Relaxed structures from a DFT study of the etch step (*Ge)SiH2(OH) + H(g) → *Ge• + SiH3(OH)(g) (H• breaking the last Si-Ge back bond, from the Si side) on Ge(111), with one H on each top Ge atom

They can include metastable forms and reference structures, such as a clean host or a free molecule. Learned potentials proposed many of the starting structures, and made any amorphous part.

A slab (Ge54H20OSi), relaxed in r2SCAN+rVV10 with the first 27 atoms held:
76
Lattice="11.9997 0 0 -5.9999 10.3921 0 0 0 25" pbc="T T F"
H 0 0 6
H 4 0 6
H 8 0 6
H -2 3.464 6
H 2 3.464 6
H 6 3.464 6
H -4 6.928 6
H 0 6.928 6
H 4 6.928 6
Ge 0 0 7.541
Ge 4 0 7.541
Ge 8 0 7.541
Ge -2 3.464 7.541
Ge 2 3.464 7.541
Ge 6 3.464 7.541
Ge -4 6.928 7.541
Ge 0 6.928 7.541
Ge 4 6.928 7.541
Ge 0 2.309 8.358
Ge 4 2.309 8.358
Ge 8 2.309 8.358
Ge -2 5.773 8.358
Ge 2 5.773 8.358
Ge 6 5.773 8.358
Ge -4 9.237 8.358
Ge 0 9.237 8.358
Ge 4 9.237 8.358
Ge 0.002 2.307 10.795
Ge 4.001 2.307 10.793
Ge 8.002 2.308 10.795
Ge -1.998 5.771 10.795
Ge 2.003 5.77 10.794
Ge 6.001 5.771 10.795
Ge -4 9.235 10.794
Ge 0.001 9.237 10.793
Ge 4.003 9.237 10.794
Ge 2.004 1.151 11.61
Ge 6.003 1.153 11.611
Ge 10.003 1.153 11.615
Ge 0.004 4.616 11.614
Ge 4.003 4.614 11.614
Ge 8.003 4.616 11.613
Ge -1.997 8.08 11.609
Ge 2.003 8.08 11.603
Ge 6.002 8.079 11.612
Ge 2.004 1.154 14.048
Ge -2.001 8.084 14.049
Ge 2.023 8.078 14.041
Ge 6.005 1.153 14.05
Ge 10.005 1.152 14.056
Ge 0.009 4.607 14.057
Ge 4.003 4.625 14.053
Ge 8.003 4.614 14.054
Ge 6 8.08 14.053
Ge 4.005 0 14.832
Ge -1.996 3.461 14.838
Ge 2.012 3.458 14.843
Ge 6.002 3.462 14.836
Ge -3.996 6.924 14.834
Ge 0.01 6.928 14.809
Ge -5.992 10.389 14.836
Ge 2.005 10.386 14.832
Ge 4.013 6.924 14.876
H 2.01 3.446 16.382
H -1.992 3.461 16.38
H 6.008 3.455 16.377
H -3.99 6.925 16.376
H 0 6.94 16.362
H -5.985 10.39 16.378
H -1.994 10.388 16.374
H 2.002 10.38 16.374
Si 3.888 6.92 17.257
H 1.674 6.477 17.414
H 3.958 8.329 17.733
O 2.515 6.16 17.757
H 5.012 6.152 17.84

A slab (Ge54H20OSi), relaxed in r2SCAN+rVV10 with the first 27 atoms held:
76
Lattice="11.9997 0 0 -5.9999 10.3921 0 0 0 25" pbc="T T F"
H 0 0 6
H 4 0 6
H 8 0 6
H -2 3.464 6
H 2 3.464 6
H 6 3.464 6
H -4 6.928 6
H 0 6.928 6
H 4 6.928 6
Ge 0 0 7.541
Ge 4 0 7.541
Ge 8 0 7.541
Ge -2 3.464 7.541
Ge 2 3.464 7.541
Ge 6 3.464 7.541
Ge -4 6.928 7.541
Ge 0 6.928 7.541
Ge 4 6.928 7.541
Ge 0 2.309 8.358
Ge 4 2.309 8.358
Ge 8 2.309 8.358
Ge -2 5.773 8.358
Ge 2 5.773 8.358
Ge 6 5.773 8.358
Ge -4 9.237 8.358
Ge 0 9.237 8.358
Ge 4 9.237 8.358
Ge 0.002 2.307 10.795
Ge 4.002 2.307 10.795
Ge 8.002 2.308 10.794
Ge -2 5.773 10.794
Ge 2.002 5.772 10.794
Ge 6.002 5.772 10.794
Ge -3.998 9.235 10.795
Ge 0.001 9.236 10.794
Ge 4.002 9.236 10.794
Ge 2.003 1.152 11.611
Ge 6.004 1.152 11.612
Ge 10.003 1.152 11.612
Ge 0.003 4.617 11.608
Ge 4.004 4.616 11.611
Ge 8.003 4.616 11.613
Ge -1.996 8.08 11.614
Ge 2.003 8.081 11.608
Ge 6.003 8.08 11.612
Ge -0.002 4.619 14.047
Ge 2.017 8.074 14.046
Ge 2.005 1.143 14.053
Ge 10.004 1.15 14.052
Ge 6.007 1.153 14.051
Ge 4.015 4.63 14.051
Ge 8.002 4.615 14.053
Ge -1.996 8.079 14.054
Ge 5.998 8.073 14.053
Ge -1.995 3.459 14.834
Ge 2.007 3.463 14.809
Ge 6.006 3.459 14.842
Ge -3.996 6.923 14.837
Ge 0.012 6.927 14.831
Ge -1.989 10.388 14.836
Ge 2.006 10.384 14.833
Ge 6.003 10.383 14.835
Ge 4.006 6.929 14.884
H -1.988 3.459 16.375
H 1.989 3.457 16.362
H 6.008 3.458 16.382
H -3.989 6.919 16.378
H 0.019 6.915 16.375
H -1.989 10.388 16.377
H 2.011 10.385 16.375
H 6.003 10.383 16.378
Si 3.976 6.84 17.277
H 3.105 4.755 17.445
O 3.809 5.295 17.816
H 5.267 7.32 17.825
H 2.883 7.727 17.761

A slab (Ge54H20OSi), relaxed in r2SCAN+rVV10 with the first 27 atoms held:
76
Lattice="11.9997 0 0 -5.9999 10.3921 0 0 0 25" pbc="T T F"
H 0 0 6
H 4 0 6
H 8 0 6
H -2 3.464 6
H 2 3.464 6
H 6 3.464 6
H -4 6.928 6
H 0 6.928 6
H 4 6.928 6
Ge 0 0 7.541
Ge 4 0 7.541
Ge 8 0 7.541
Ge -2 3.464 7.541
Ge 2 3.464 7.541
Ge 6 3.464 7.541
Ge -4 6.928 7.541
Ge 0 6.928 7.541
Ge 4 6.928 7.541
Ge 0 2.309 8.358
Ge 4 2.309 8.358
Ge 8 2.309 8.358
Ge -2 5.773 8.358
Ge 2 5.773 8.358
Ge 6 5.773 8.358
Ge -4 9.237 8.358
Ge 0 9.237 8.358
Ge 4 9.237 8.358
Ge 0.003 2.309 10.794
Ge 4.001 2.309 10.795
Ge 8.002 2.308 10.795
Ge -1.998 5.772 10.794
Ge 2.002 5.77 10.794
Ge 6.001 5.772 10.794
Ge -3.997 9.236 10.794
Ge 0.002 9.235 10.795
Ge 4.003 9.235 10.794
Ge 2.003 1.152 11.613
Ge 6.003 1.152 11.612
Ge 10.004 1.152 11.609
Ge 0.003 4.616 11.613
Ge 4.004 4.617 11.614
Ge 8.003 4.617 11.612
Ge -1.997 8.08 11.612
Ge 2.004 8.079 11.609
Ge 6.005 8.08 11.608
Ge 10.011 1.153 14.048
Ge 2.013 8.061 14.049
Ge 5.995 8.072 14.046
Ge 2.004 1.152 14.054
Ge 5.998 1.154 14.054
Ge 0.004 4.616 14.053
Ge 4.002 4.624 14.054
Ge 8.004 4.616 14.051
Ge -1.994 8.076 14.051
Ge -1.995 3.461 14.834
Ge 2.006 3.462 14.837
Ge 6.003 3.464 14.835
Ge -3.997 6.926 14.832
Ge 0.005 6.923 14.841
Ge -5.993 10.381 14.832
Ge -1.996 10.384 14.835
Ge 2.008 10.382 14.81
Ge 4.012 6.922 14.884
H 8.018 0.005 16.363
H -1.994 3.454 16.376
H 2.004 3.459 16.379
H 6.008 3.463 16.378
H -3.995 6.922 16.374
H 0.007 6.922 16.38
H -1.993 10.384 16.377
H 5.998 10.382 16.375
Si 3.955 7.021 17.277
H 2.488 8.74 17.433
H 5.233 7.624 17.746
O 2.642 7.865 17.802
H 3.817 5.663 17.851

A slab (Ge54H20OSi), relaxed in r2SCAN+rVV10 with the first 27 atoms held:
76
Lattice="11.9997 0 0 -5.9999 10.3921 0 0 0 25" pbc="T T F"
H 0 0 6
H 4 0 6
H 8 0 6
H -2 3.464 6
H 2 3.464 6
H 6 3.464 6
H -4 6.928 6
H 0 6.928 6
H 4 6.928 6
Ge 0 0 7.541
Ge 4 0 7.541
Ge 8 0 7.541
Ge -2 3.464 7.541
Ge 2 3.464 7.541
Ge 6 3.464 7.541
Ge -4 6.928 7.541
Ge 0 6.928 7.541
Ge 4 6.928 7.541
Ge 0 2.309 8.358
Ge 4 2.309 8.358
Ge 8 2.309 8.358
Ge -2 5.773 8.358
Ge 2 5.773 8.358
Ge 6 5.773 8.358
Ge -4 9.237 8.358
Ge 0 9.237 8.358
Ge 4 9.237 8.358
Ge 0.001 2.308 10.795
Ge 4.003 2.308 10.792
Ge 8.004 2.308 10.795
Ge -1.998 5.772 10.794
Ge 2.002 5.773 10.795
Ge 6.003 5.774 10.795
Ge -3.997 9.236 10.793
Ge 0.003 9.236 10.793
Ge 4.003 9.237 10.796
Ge 2.004 1.153 11.606
Ge 6.004 1.152 11.607
Ge 10.004 1.152 11.619
Ge 0.004 4.617 11.611
Ge 4.004 4.616 11.606
Ge 8.003 4.617 11.612
Ge -1.996 8.081 11.61
Ge 2.004 8.082 11.612
Ge 6.004 8.082 11.614
Ge 2.002 1.148 14.043
Ge 6.008 1.148 14.044
Ge 4.006 4.613 14.045
Ge -1.996 8.08 14.05
Ge 10.006 1.149 14.062
Ge 0.005 4.616 14.05
Ge 8.005 4.617 14.052
Ge 2.009 8.079 14.054
Ge 6 8.08 14.056
Ge -1.993 3.462 14.834
Ge 2.007 3.456 14.827
Ge 6.007 3.456 14.829
Ge -3.995 6.925 14.835
Ge 0.007 6.925 14.832
Ge -5.99 10.388 14.843
Ge -1.993 10.391 14.827
Ge 2.005 10.388 14.842
Ge 4.005 6.917 14.853
H 0.035 0.007 16.382
H 7.988 0.001 16.382
H 6.009 3.447 16.372
H -1.99 3.472 16.376
H 2.009 3.452 16.37
H -3.982 6.923 16.377
H 0.002 6.921 16.375
H -1.992 10.391 16.369
Si 4.035 6.902 17.222
H 5.22 6.15 17.723
O 4.1 8.492 17.667
H 2.82 6.237 17.772
H 4.088 8.702 18.603

A slab (Ge54H20OSi), relaxed in r2SCAN+rVV10 with the first 27 atoms held:
76
Lattice="11.9997 0 0 -5.9999 10.3921 0 0 0 27.5" pbc="T T F"
H 0 0 6
H 4 0 6
H 8 0 6
H -2 3.464 6
H 2 3.464 6
H 6 3.464 6
H -4 6.928 6
H 0 6.928 6
H 4 6.928 6
Ge 0 0 7.541
Ge 4 0 7.541
Ge 8 0 7.541
Ge -2 3.464 7.541
Ge 2 3.464 7.541
Ge 6 3.464 7.541
Ge -4 6.928 7.541
Ge 0 6.928 7.541
Ge 4 6.928 7.541
Ge 0 2.309 8.358
Ge 4 2.309 8.358
Ge 8 2.309 8.358
Ge -2 5.773 8.358
Ge 2 5.773 8.358
Ge 6 5.773 8.358
Ge -4 9.237 8.358
Ge 0 9.237 8.358
Ge 4 9.237 8.358
Ge 0.002 2.308 10.795
Ge 4.002 2.308 10.793
Ge 8.003 2.308 10.795
Ge -1.998 5.771 10.795
Ge 2.003 5.77 10.794
Ge 6.001 5.771 10.795
Ge -3.999 9.236 10.794
Ge 0.001 9.237 10.793
Ge 4.003 9.237 10.794
Ge 2.004 1.152 11.609
Ge 6.003 1.153 11.61
Ge 10.003 1.153 11.615
Ge 0.004 4.616 11.614
Ge 4.003 4.615 11.613
Ge 8.003 4.617 11.613
Ge -1.997 8.081 11.609
Ge 2.003 8.081 11.602
Ge 6.003 8.08 11.612
Ge 2.005 1.155 14.048
Ge 6.006 1.153 14.049
Ge -2.001 8.085 14.049
Ge 2.025 8.078 14.04
Ge 10.006 1.152 14.056
Ge 0.009 4.608 14.056
Ge 4.004 4.625 14.052
Ge 8.003 4.615 14.053
Ge 6.001 8.081 14.053
Ge 4.006 0.001 14.831
Ge -1.995 3.461 14.838
Ge 2.013 3.459 14.842
Ge 6.003 3.462 14.835
Ge -3.996 6.924 14.834
Ge 0.011 6.928 14.806
Ge -5.991 10.39 14.836
Ge 2.006 10.386 14.832
Ge 4.015 6.924 14.875
H 2.012 3.448 16.381
H -1.992 3.461 16.379
H 6.01 3.455 16.377
H -3.99 6.925 16.376
H 0 6.94 16.36
H -5.984 10.391 16.378
H -1.993 10.389 16.373
H 2.003 10.38 16.374
Si 3.887 6.928 17.256
H 1.669 6.502 17.4
H 3.974 8.339 17.724
H 5.002 6.149 17.844
O 2.505 6.187 17.757
